First-principles data

MgPd4Ga3 (R3)
functional: DFT-r2SCAN
bare Drude plasma energy: 5.41 eV
minimum unscreened ħω_p over polarizations: 5.16 eV
lowest plasmon frequency: 13.22 eV
localised surface plasmon Q factor (−ε1/ε2) for 633 nm light: 0.11
absorptance averaged over the solar spectrum in the opaque limit: 38 %
daylight transmission at 10 nm thickness: 27 %

Ca3Pd2Bi3 (Cmcm)
functional: r2SCAN+rVV10
bare Drude plasma energy: 2.64 eV
minimum unscreened ħω_p over polarizations: 2.17 eV
lowest plasmon frequency: 12.54 eV
absorptance averaged over the solar spectrum in the opaque limit: 54 %
daylight transmission at 10 nm thickness: 31 %
spectral extent of optical hyperbolicity: 0.00 eV

Cs2CuAmCl6 (Fm-3m)
functional: r2SCAN+rVV10
bare Drude plasma energy: 0.93 eV
lowest plasmon frequency: 0.91 eV
transparency bandwidth above the plasmon resonance: 3.07 eV
absorptance averaged over the solar spectrum in the opaque limit: 89 %
daylight transmission at 10 nm thickness: 98 %
absorptive part ε2 of the interband dielectric function averaged from 800 to 2500 nm: 1.6

PuGa (Immm)
functional: DFT-r2SCAN
bare Drude plasma energy: 2.56 eV
minimum unscreened ħω_p over polarizations: 2.31 eV
localised surface plasmon Q factor (−ε1/ε2) for 633 nm light: 0.08
absorptance averaged over the solar spectrum in the opaque limit: 41 %
daylight transmission at 10 nm thickness: 22 %
absorptive part ε2 of the interband dielectric function averaged from 800 to 2500 nm: 42

Sc3Zn4Ge2 (P-62m)
functional: DFT-r2SCAN
bare Drude plasma energy: 2.63 eV
minimum unscreened ħω_p over polarizations: 2.55 eV
lowest plasmon frequency: 15.03 eV
absorptance averaged over the solar spectrum in the opaque limit: 48 %
daylight transmission at 10 nm thickness: 17 %
spectral extent of optical hyperbolicity: 0.00 eV

Sc3ZrTi2N6 (C2/m)
functional: DFT-r2SCAN
bare Drude plasma energy: 5.55 eV
minimum unscreened ħω_p over polarizations: 5.38 eV
lowest plasmon frequency: 2.05 eV
transparency bandwidth above the plasmon resonance: 0.00 eV
localised surface plasmon Q factor (−ε1/ε2) for 633 nm light: 0.55
absorptance averaged over the solar spectrum in the opaque limit: 43 %

Ag6ZnGa8 (R-3)
functional: DFT-r2SCAN
bare Drude plasma energy: 4.85 eV
minimum unscreened ħω_p over polarizations: 4.74 eV
lowest plasmon frequency: 12.84 eV
localised surface plasmon Q factor (−ε1/ε2) for 633 nm light: 0.64
absorptance averaged over the solar spectrum in the opaque limit: 24 %
daylight transmission at 10 nm thickness: 14 %

Ni3Zn2As (R-3m)
functional: DFT-r2SCAN
bare Drude plasma energy: 4.70 eV
minimum unscreened ħω_p over polarizations: 3.47 eV
lowest plasmon frequency: 17.84 eV
localised surface plasmon Q factor (−ε1/ε2) for 633 nm light: 0.34
absorptance averaged over the solar spectrum in the opaque limit: 40 %
daylight transmission at 10 nm thickness: 29 %